Computed values

m-ZrO2(-111) surface hydroxylated with 4.5 bridge-bonded OH per nm², reaction O-H* + ZrCp(NMe2)3 → O-Zr(C5H5)(NMe2)2* + HNMe2 (first ligand exchange), in-plane supercell area 1.33 nm² by r2SCAN+rVV10 -> zero-point energy correction to the reaction energy from the separated reactants to the separated products 0.01 eV
Si(110), with one H on each top Si atom, etch step (*Si)(*SiH)2SiF + F2(g) → (*Si)(*SiH)SiF2 + *SiHF (F2 breaking the Si-Si chain bond), 1.25 nm² cell by r2SCAN+rVV10 (remark: the molecule's second half may instead land elsewhere or escape) -> ZPE correction to the reaction energy (separated reactants → product) 0.10 eV
2×1-reconstructed clean Si(001), reaction BH3(g) → BH2* + H* (dissociative adsorption; BH2 goes to the Ge atom and H to the Si atom) at the two atoms of one dimer (bare Si and bare Ge), in-plane supercell area 2.36 nm² by r2SCAN+rVV10 (remark: other bonds change too) -> zero-point energy correction to the reaction energy from the separated reactants to the product 0.08 eV
adsorbate-free W(110), reaction WCl4* → WCl3* + Cl* (further dissociation; following WCl5 → WCl4* + Cl*; the grafted W is bonded to four W of the surface), in-plane supercell area 1.13 nm² by r2SCAN+rVV10 (remark: other bonds change too) -> ΔE_ZPE of the reaction 0.01 eV